Calculated properties

- clean Mo(110), reaction Mo(NtBu)2(NMe2)2 → Mo(NtBu)2(NMe2)* + NMe2* (Mo(NtBu)2(NMe2)2 = bis(tert-butylimido)bis(dimethylamido)molybdenum) at a full inhibitor layer of (dimethylamino)trimethylsilane (bound by SiMe3(NMe2) → SiC5H14N* + ½ H2; 2.0 per nm²), 1.54 nm² supercell, gas pressure 10 Pa: transition-state theory on optB88-vdW//r2SCAN+rVV10 (remark: not checked against measurements; a product has no bond to the surface, and might desorb; the inhibitors move aside, over an unknown barrier; the product can fall back, so it assumes a further step that takes 1 s; with estimated vibrations) log₁₀ of the net reaction rate per surface site (s⁻¹) at 150 °C, side reactions ignored -16.7, log₁₀ of the net reaction rate per surface site (s⁻¹) at 250 °C, side reactions ignored -16.6, log₁₀ of the net reaction rate per surface site (s⁻¹) at 350 °C, side reactions ignored -17.0
- amorphous SiO2 with 4.1 OH per nm², reaction O-H* + Ru(EtCp)2 → O-Ru(EtCp)* + EtCpH (Ru(EtCp)2 = bis(ethylcyclopentadienyl)ruthenium) at a full inhibitor layer of butanoic acid (bound by nPrCOOH + OH* → C4H7O2* + H2O; 3.4 per nm²), 1.45 nm² cell, gas at 10 Pa: transition-state theory on HSE06-D3(BJ)//r2SCAN+rVV10 (remark: not checked against measurements; a higher saddle may lie on the way; one patch of a glass that a learned potential made; the slab has a lower form; with estimated vibrations) log₁₀ of the net reaction rate per surface site (s⁻¹) at 150 °C, side reactions ignored -47.0, log₁₀ of the net reaction rate per surface site (s⁻¹) at 250 °C, side reactions ignored -38.7, log₁₀ of the net reaction rate per surface site (s⁻¹) at 350 °C, side reactions ignored -33.0